niccolite (nickel arsenide) by DFT-r2SCAN -> density of states within about 0.2 eV of the Fermi level 0.471 states/eV per atom, mean Fermi velocity 6.351 10⁵ m/s, Drude plasma energy (mean over directions) 6.740 eV, Drude plasma energy (in the basal plane) 6.646 eV, Drude plasma energy (along c) 6.922 eV, resistivity times mean free path, ρλ (mean over directions) 8.371 10⁻¹⁶ Ω m²
TiWVC in P63mc by DFT-PBEsol -> density of states within about 0.2 eV of the Fermi level 1.073 states/eV per atom
LiGaGe in F-43m, cubic, in the LiAlGe lattice by vdW-DF-cx -> density of states within about 0.2 eV of the Fermi level 0.027 states/eV per atom
breithauptite (NiSb) in P63/mmc, at 10 GPa by WC -> density of states within about 0.2 eV of the Fermi level 0.450 states/eV per atom
LaCdGe in P63mc, hexagonal by DFT-r2SCAN -> density of states within about 0.2 eV of the Fermi level 0.688 states/eV per atom
Nb2ZrC in P63/mmc, hexagonal by DFT-PBEsol -> density of states within about 0.2 eV of the Fermi level 1.010 states/eV per atom
AuTa in P4/mmm, tetragonal, in the AuCu lattice by DFT-PBEsol -> density of states within about 0.2 eV of the Fermi level 0.597 states/eV per atom, mean Fermi velocity 6.730 10⁵ m/s
Li3Al2 in R-3m, rhombohedral by DFT-PBEsol -> density of states within about 0.2 eV of the Fermi level 0.195 states/eV per atom, shear modulus (Hill average) 36.16 GPa, Young's modulus (Hill average) 83.32 GPa, elastic constant C11 115.7 GPa, elastic constant C12 14.54 GPa, elastic constant C13 2.99 GPa
ditantalum silicide in P-3m1, trigonal by DFT-PBE -> density of states within about 0.2 eV of the Fermi level 0.411 states/eV per atom, mean Fermi velocity 4.598 10⁵ m/s
hcp rhenium in P63/mmc, hexagonal, pressurized to 6 GPa by LDA (VWN) -> density of states within about 0.2 eV of the Fermi level 0.840 states/eV per atom, mean Fermi velocity 5.700 10⁵ m/s
half-Heusler MgPtSb in F-43m, cubic by WC -> density of states within about 0.2 eV of the Fermi level 0.415 states/eV per atom, mean Fermi velocity 8.009 10⁵ m/s
tantalum nitride in P-62m, hexagonal by vdW-DF-cx (remark: doubtful) -> density of states within about 0.2 eV of the Fermi level 0.096 states/eV per atom
AlB2-type niobium diboride in P6/mmm, hexagonal by rev-vdW-DF2 -> density of states within about 0.2 eV of the Fermi level 0.342 states/eV per atom, mean Fermi velocity 8.169 10⁵ m/s
AuBiIn in F-43m, cubic by DFT (LDA) -> density of states within about 0.2 eV of the Fermi level 0.585 states/eV per atom, mean Fermi velocity 8.160 10⁵ m/s
L12 Pt3In in Pm-3m, cubic, under biaxial strain of -1% in the (001) plane by DFT-r2SCAN -> density of states within about 0.2 eV of the Fermi level 0.704 states/eV per atom, mean Fermi velocity 4.181 10⁵ m/s, Drude plasma energy (mean over directions) 5.019 eV, Drude plasma energy (in the basal plane) 5.092 eV, Drude plasma energy (along c) 4.870 eV, resistivity times mean free path, ρλ (mean over directions) 9.499 10⁻¹⁶ Ω m²
TaIrCu2 in P4/mmm, tetragonal by DFT-PBEsol -> density of states within about 0.2 eV of the Fermi level 0.911 states/eV per atom, mean Fermi velocity 3.569 10⁵ m/s, shear modulus (Hill average) 57.75 GPa, Young's modulus (Hill average) 159.6 GPa, elastic constant C11 305.2 GPa, elastic constant C12 256.7 GPa
γ-vanadium dihydride by DFT-PBE -> density of states within about 0.2 eV of the Fermi level 0.485 states/eV per atom, mean Fermi velocity 3.365 10⁵ m/s, Drude plasma energy (mean over directions) 4.978 eV, resistivity times mean free path, ρλ (mean over directions) 7.213 10⁻¹⁶ Ω m²
SbBN2 in P-4m2, on the lattice of AlBN2 by WC -> density of states within about 0.2 eV of the Fermi level 0.379 states/eV per atom, mean Fermi velocity 3.993 10⁵ m/s
barium-I, under uniaxial strain of +2.4% in the [111] direction, other dimensions fixed by DFT (LDA) -> density of states within about 0.2 eV of the Fermi level 1.236 states/eV per atom, mean Fermi velocity 3.823 10⁵ m/s, Drude plasma energy (mean over directions) 3.414 eV, Drude plasma energy (in the basal plane) 3.401 eV, Drude plasma energy (along c) 3.439 eV, resistivity times mean free path, ρλ (mean over directions) 21.83 10⁻¹⁶ Ω m²
TaSiC2 in R-3m, rhombohedral by DFT-PBE -> density of states within about 0.2 eV of the Fermi level 0.257 states/eV per atom, mean Fermi velocity 6.689 10⁵ m/s
Ta2Co in I4/mcm, tetragonal by DFT-PBE -> density of states within about 0.2 eV of the Fermi level 0.868 states/eV per atom
LaAuGe in P63mc, +1.5% biaxial strain in the (0001) plane, other dimensions held by DFT-r2SCAN (remark: doubtful) -> density of states within about 0.2 eV of the Fermi level 0.151 states/eV per atom
cadmium oxide in Fm-3m, cubic, under biaxial strain of +0.75% in the (111) plane by PBE+D3(BJ) (remark: doubtful) -> density of states within about 0.2 eV of the Fermi level 0.045 states/eV per atom
WC-type molybdenum phosphide by DFT-r2SCAN -> density of states within about 0.2 eV of the Fermi level 0.372 states/eV per atom, mean Fermi velocity 6.392 10⁵ m/s, Drude plasma energy (mean over directions) 5.489 eV, Drude plasma energy (in the basal plane) 5.183 eV, Drude plasma energy (along c) 6.056 eV, resistivity times mean free path, ρλ (mean over directions) 11.48 10⁻¹⁶ Ω m²